Computed values

We ran r²SCAN+rVV10 + harmonic transition-state theory on rescaled r²SCAN geometries and vibrations on diffusion of interstitial H in hexagonal titanium carbosilicide (Ti<sub>3</sub>SiC<sub>2</sub>) (P6<sub>3</sub>/mmc) (no tunneling, in the fastest direction, within the (001) plane, under 1 bar of H2, as if the solution stayed dilute and no compound formed) (remark: not checked against measurements) and found that its base-10 logarithm of the permeability in atoms per meter per second at 100 °C is 9.3, its base-10 logarithm of the permeability in atoms per meter per second at 400 °C is 13.6 and its base-10 logarithm of the permeability in atoms per meter per second at 800 °C is 15.7. When diffusion of interstitial P in orthorhombic rhodium monosilicide (RhSi) (Pnma) (at rest P takes a site of Si and pushes that atom out, in the fastest direction, along [010], under 1 bar each of PH3 and H2, as if the solution stayed dilute and no compound formed) is calculated with PBEsol + harmonic transition-state theory on rescaled r²SCAN geometries and vibrations (remark: not checked against measurements; the lowest interstitial has a host atom off its site, which may take a high barrier to reach; in the undisturbed crystal it would dissolve less, bind to vacancies more strongly and perhaps move faster; one saddle of the network is mostly a move of host atoms, with an assumed prefactor; one hop wasn't confirmed by a DFT saddle, so a barrier may be higher; reaching this path from the most stable site may cost more), the base-10 logarithm of the permeability in atoms per meter per second at 100 °C is -23.1, the base-10 logarithm of the permeability in atoms per meter per second at 400 °C is -2.8 and the base-10 logarithm of the permeability in atoms per meter per second at 800 °C is 6.7. When diffusion of interstitial Cl in trigonal ditantalum carbide (Ta<sub>2</sub>C) (P-3m1) (at rest Cl takes a site of C and pushes that atom out, in the fastest direction, within the (001) plane, under 1 bar of Cl2, as if the solution stayed dilute and no compound formed) is calculated with PBEsol + harmonic transition-state theory on rescaled r²SCAN geometries and vibrations (remark: not checked against measurements; the lowest interstitial has a host atom off its site, which may take a high barrier to reach; in the undisturbed crystal it would dissolve less, bind to vacancies more strongly and perhaps move faster; one saddle of the network is mostly a move of host atoms, with an assumed prefactor; one hop wasn't confirmed by a DFT saddle, so a barrier may be higher; reaching this path from the most stable site may cost more), the base-10 logarithm of the permeability in atoms per meter per second at 100 °C is -68.8, the base-10 logarithm of the permeability in atoms per meter per second at 400 °C is -30.6 and the base-10 logarithm of the permeability in atoms per meter per second at 800 °C is -12.8. We ran r²SCAN + harmonic transition-state theory on rescaled RPBE geometries and vibrations on Br migration by the interstitial mechanism in Co (Fm-3m) (ferromagnetic, on the way Br takes a site of Co and pushes that atom out, under 1 bar each of HBr and H2, as if the solution stayed dilute and no compound formed) (remark: not checked against measurements; the small cell strains the interstitial, raising its energy; the small cell strains the saddle, raising its energy; one saddle of the network is mostly a move of host atoms, with an assumed prefactor; this functional tends to overestimate metals' moments) and found that its base-10 logarithm of the permeability in atoms per meter per second at 100 °C is -94.6, its base-10 logarithm of the permeability in atoms per meter per second at 400 °C is -44.9 and its base-10 logarithm of the permeability in atoms per meter per second at 800 °C is -21.6.